Calculated properties

| Crystal | Space group | Case | Functional | Remark | Distance from the Li atom to its nearest neighbour, N (charge +3) [Å] | Displacement of the Li atom from the lattice site (charge +3) [Å] | Distance from the Li atom to its nearest neighbour, N (charge -1) [Å] | Displacement of the Li atom from the lattice site (charge -1) [Å] | Distance from the Li atom to its nearest neighbour, N (charge -2) [Å] | Displacement of the Li atom from the lattice site (charge -2) [Å] |
|---|---|---|---|---|---|---|---|---|---|---|
| Si$_{2}$CN$_{4}$ | Aea2 | Li at the Si position (Li$_\text{Si}$) | r2SCAN | this charge state isn't settled | 1.86 | 2.77 | 1.86 | 0.23 | 1.93 | 0.14 |
| InAl$_{7}$N$_{8}$ | Cm | Li at the In position (Li$_\text{In}$), ordered alloy | r2SCAN | this charge state isn't settled | 1.77 | 1.03 | 1.93 | 0.20 | 1.99 | 0.02 |